Computed values

Q: What does rev-vdW-DF2 give for Al(C2H5)3Cl adsorbed on Al/Co-terminated CoAl(110)?
A: The shortest adsorbate-to-substrate Al–Co bond distance is 2.44 Å, the shortest Al_ads–Al_surf distance is 2.82 Å, the shortest adsorbate-to-substrate C–Co bond distance is 2.14 Å, the shortest adsorbate-to-substrate H–Co bond distance is 1.76 Å, the shortest adsorbate-to-substrate C–Al bond distance is 2.52 Å and the shortest adsorbate-to-substrate Cl–Al bond distance is 2.60 Å.